First-principles data

Calculations on GdErV2O8 (space group #119) with DFT-HSE06 yield a highest spin magnetic moment among all atomic sites of 6.892 Bohr magnetons. With DFT-r2SCAN, we obtain for a neutral V_{Al} center in wurtzite AlN (36 atoms per supercell) (remark: doubtful) a highest spin magnetic moment among all atomic sites of 0.470 Bohr magnetons.